compound	symmetry	system	theory	remark	result
gallium aluminum nitride Ga₂Al₅N₇	C2/m, no. 12	carbon atom occupying a nitrogen lattice site (next to 4 Al and 2 Ga), 1 in 21	PBEsol	doubtful: the moment doesn't fit the electron count, so bands are partly filled on this k-mesh	net spin moment of the cell 0.890 μB; largest spin moment on one atom 0.219 μB
Ba4PtO6	R-3c	Fe substituting for Pt, 1 in 4	r²SCAN+rVV10	-	net spin moment of the cell 4 μB; largest spin moment on one atom 3.411 μB
CoAsO₄	Imma, no. 74	germanium atom occupying an arsenic lattice site, 1 in 4	r²SCAN+rVV10	-	net spin moment of the cell 1 μB; largest spin moment on one atom 0.176 μB
DyCoIn5	P4/mmm	Sn substituting for In (12-fold site), 1 in 20	SOGGA	doubtful	net spin moment of the cell 17.82 μB
UOSe	P4/nmm, no. 129	neutral missing selenium atom, 24-atom cell	PBEsol	-	net spin moment of the cell 17.9 μB; largest spin moment on one atom 1.782 μB
YMn3Al4O12	Im-3	Pb substituting for Mn, 1 in 6	PBEsol+SOC	not the ground state; doubtful	net spin moment of the cell 18.99 μB
magnesium beryllium telluride MgBe₂Te₃	Cc, no. 9	gold atom occupying a beryllium lattice site (site 1 of 2), 1 in 12	PBEsol+D3(BJ)	doubtful: the moment doesn't fit the electron count, so bands are partly filled on this k-mesh	net spin moment of the cell 0.780 μB; largest spin moment on one atom 0.115 μB
Zn₂Mg₂S₃Se	Pm, no. 6	neutral missing magnesium atom (next to 4 S), 32-atom cell	PBEsol	doubtful: the moment doesn't fit the electron count, so bands are partly filled on this k-mesh	net spin moment of the cell 1.426 μB; largest spin moment on one atom 0.168 μB
mercury zinc sulfide HgZn₅S₆	P3m1, no. 156	bismuth atom occupying a sulfur lattice site (site 5 of 6), 1 in 24	r²SCAN+D3(BJ)-ATM	doubtful: the moment doesn't fit the electron count, so bands are partly filled on this k-mesh	net spin moment of the cell 0.778 μB; largest spin moment on one atom 0.192 μB
MgCd3S3Se	P3m1	neutral Cd vacancy (site 3 of 3), 32-atom cell	TASK	doubtful	net spin moment of the cell 0.111 μB; largest spin moment on one atom 0.036 μB
In₅P₂Sb₃	Cm, no. 8	tin atom occupying an indium lattice site (site 3 of 5), 1 in 15	r2SCAN	doubtful	net spin moment of the cell 0.111 μB; largest spin moment on one atom 0.019 μB
CuKCs₄O₂Se	P4/mmm, no. 123	iodine atom occupying a selenium lattice site, 1 in 4	r²SCAN+D4	doubtful: the moment doesn't fit the electron count, so bands are partly filled on this k-mesh	net spin moment of the cell 0.750 μB; largest spin moment on one atom 0.010 μB
glaserite-type V₂ScK₃O₈	-	barium atom occupying a potassium lattice site (12-fold site), 11.1% Ba	r²SCAN+rVV10	-	net spin moment of the cell 0.989 μB; largest spin moment on one atom 0.118 μB
L12 InPt₃	Pm3̄m, no. 221	iron atom occupying an indium lattice site, 1 in 8	HISS	doubtful	net spin moment of the cell 11.09 μB
Al₅As₃Se₃	Pm, no. 6	neutral interstitial arsenic, 33-atom cell	mTASK	-	net spin moment of the cell 1 μB; largest spin moment on one atom 0.338 μB
scandium aluminum nitride Sc₄Al₃N₇	Cm, no. 8	neutral missing aluminum atom (site 3 of 3), 42-atom cell	r2SCAN	doubtful: the moment doesn't fit the electron count, so bands are partly filled on this k-mesh	net spin moment of the cell 1.518 μB; largest spin moment on one atom 0.387 μB